DFT results

Crystal	Symmetry	Method	Formation enthalpy [eV atom⁻¹]
LuRu2CP	Cmcm	r2SCAN	-0.74